Within optB88-vdW//rev-vdW-DF2, Mo(acac)2* + H* → Mo(acac)* + Hacac* on Mo(111) (Hacac: acetylacetone (enol), acac: acetylacetonate) (remark: the same calculation in rev-vdW-DF2 missed its lab check; a much lower path may exist; only an estimate, as no saddle converged) is found to have an activation barrier from the separately adsorbed reactants of 4.12 eV.

Within optB88-vdW//rev-vdW-DF2, the Langmuir–Hinshelwood step Al(CH3)3Cl* + Rh(PF3)2* → Rh(CH3)(PF3)2* + Al(CH3)2Cl* on Rh(100) (remark: the same calculation in rev-vdW-DF2 missed its lab check; a ligand is bound by another atom than usual; only an estimate, as no saddle converged) is found to have an activation barrier from the separately adsorbed reactants of 0.61 eV.

the reaction Ir(C2H4)2(Cp)* + O* → Ir(cyclo[CCHCHCHCH])(C2H4)2* + OH* on Ir(211) precovered with 7.7 O per nm² (lateral cell area: 1.82 nm²) was studied in optB88-vdW//rev-vdW-DF2 (remark: the same calculation in rev-vdW-DF2 missed its lab check on clean surfaces' barriers; the barrier may be too high, as the path starts above the reactants' lowest state), where its activation barrier from the separately adsorbed reactants equals 1.23 eV.

the reaction Ru(CO)5* + O* → Ru(CO)4* + CO2* on Ru(0001) precovered with 5.0 O per nm² (1.59 nm² cell) was studied in optB88-vdW//rev-vdW-DF2 (remark: the same calculation in rev-vdW-DF2 missed its lab check on clean surfaces' barriers; a ligand is bound by another atom than usual; an adsorbed state may be short-lived; the barrier may be far too high, as the path may not begin at the reactant's lowest pose), where its activation barrier from the separately adsorbed reactants equals 2.20 eV.